Calculated properties

According to r2SCAN+rVV10, FrAs4O6Cl (space group P6/mmm) has an occupation n_4s per As atom of 1.4, a normalized first moment of the occupied As 4s projected density of states about the VBM of -7.08 eV, an occupation n_4p per As atom of 1.7, a normalized first moment of the occupied As 4p projected density of states about the VBM of -4.14 eV, an occupation n_2p per O atom of 4.9 and a normalized first moment of the occupied O 2p projected density of states about the VBM of -3.63 eV.
According to r²SCAN, ZnH$_2$S$_2$O$_8$ (space group P2$_1$/c, #14) has an occupation n_2p per O atom of 4.9 and a normalized first moment of the occupied O 2p projected density of states about the VBM of -3.18 eV.
According to r²SCAN, SnAlTa$_6$ (space group Pm$\bar{3}$, #200) has an occupation n_5p per Sn atom of 3.0 and an occupied Sn 5p band center relative to the Fermi level of -3.65 eV.
According to r2SCAN+rVV10, P$_{15}$H (space group P$\bar{1}$, #2) has an occupation n_3p per P atom of 3.3, a normalized first moment of the occupied P 3p projected density of states about the VBM of -3.83 eV, an occupation n_1s per H atom of 0.9 and a normalized first moment of the occupied H 1s projected density of states about the VBM of -6.05 eV.
At the r²SCAN level, Rh$_5$TiY$_2$B$_2$ (space group P4/mbm, #127) shows an occupation n_4d per Y atom of 2.1, an occupied Y 4d band center relative to the Fermi level of -3.27 eV, an occupation n_3d per Ti atom of 2.6, an occupied Ti 3d band center relative to the Fermi level of -2.44 eV, an occupation n_4d per Rh atom of 8.2 and an occupied Rh 4d band center relative to the Fermi level of -3.24 eV.
At the r2SCAN+rVV10 level, BiZr$_2$Te (space group P2$_1$/c, #14) shows an occupation n_4d per Zr atom of 3.2, an occupied Zr 4d band center relative to the Fermi level of -2.00 eV, an occupation n_6s per Bi atom of 1.6, an occupied Bi 6s band center relative to the Fermi level of -11.13 eV, an occupation n_6p per Bi atom of 3.6 and an occupied Bi 6p band center relative to the Fermi level of -2.71 eV.
According to r²SCAN, Ir$_3$RhFeB$_3$ (space group Pmmm, #47) has an occupation n_3d per Fe atom of 6.5, an occupied Fe 3d band center relative to the Fermi level of -3.48 eV, an occupation n_4d per Rh atom of 8.2, an occupied Rh 4d band center relative to the Fermi level of -3.56 eV, an occupation n_5d per Ir atom of 7.8 and an occupied Ir 5d band center relative to the Fermi level of -4.07 eV.
At the r²SCAN level, InPO$_4$ (space group Pnma, #62) shows an occupation n_5s per In atom of 0.5, a normalized first moment of the occupied In 5s projected density of states about the VBM of -5.96 eV, an occupation n_5p per In atom of 0.7, a normalized first moment of the occupied In 5p projected density of states about the VBM of -4.39 eV, an occupation n_3p per P atom of 1.0 and a normalized first moment of the occupied P 3p projected density of states about the VBM of -4.86 eV.